First-principles data

ZrCoSi (Pnma), +3% biaxial strain in the (100) plane / mBEEF / density of states within about 0.4 eV of the Fermi level: 0.707 states/eV per atom
Nb2CrMn (Fm-3m) / WC / density of states within about 0.2 eV of the Fermi level: 0.812 states/eV per atom / mean Fermi velocity: 3.928 10⁵ m/s
Ti5C4N (Immm), +0.75% biaxial strain in the (010) plane / OFR2 / density of states within about 0.2 eV of the Fermi level: 0.198 states/eV per atom
MnPdSeS3 (Cm) / M06-SX / magnetic moment: 0.50 μB per atom
C5H8NO3PS (P2_1/c), at 4.5 GPa / rVV10 / lowest optical phonon at the zone centre (negative if imaginary): 62.48 cm⁻¹
CaCuAsF (P4/nmm), on the lattice of SrCuAsF / BLYP / density of states within about 0.2 eV of the Fermi level: 0.442 states/eV per atom
C28H16S2 (P2_1/c), at 4.5 GPa / HSE06+D3(BJ) / calculated smallest direct gap: 2.603 eV
CsMg3ZnPAs2 (Pmm2), -1.5% biaxial strain in the (010) plane / GAM / calculated band gap: 1.08 eV
SrGe5Te6 (C2/m) / HSE / calculated band gap: 1.14 eV
Sc3Ga2Al2N7 (R3m), +2.4% uniaxial strain along [11-20], other dimensions held / r²SCAN / hole mass (harmonic mean over directions): 0.555 m_e / energy relative to the unstrained cell: 8.032 meV/atom / uniaxial stress, positive in tension: 10.53 GPa
Y4Ir3Au (P4/mmm), at 3 GPa / vdW-DF / calculated band gap: 0.00 eV
VTiNbS6 (R3), on the lattice of VHfNbS6 / rev-vdW-DF2 / magnetic moment: 0.18 μB per atom
SrCaNI (R3m) / PET-OMat-S (machine-learned potential) / shear modulus (Hill average): 27.41 GPa / Young's modulus (Hill average): 68.33 GPa / energy relative to the R-3m structure: -0.70 meV/atom / Poisson's ratio (Hill average): 0.246 / longitudinal speed of sound in a polycrystal: 4.295 km/s / transverse speed of sound in a polycrystal: 2.492 km/s
VMo2Si3C6 (P3m1), +3% uniaxial strain along [1-100] / r²SCAN / volume: 11.4 Å³ per atom
CuGe2P3 (Cc) / GGA-PBEsol / formation energy: -0.11 eV per atom
CeCoNiP2 (P4/nmm) / SevenNet-l3i5 (machine-learned potential) / formation energy: -1.08 eV per atom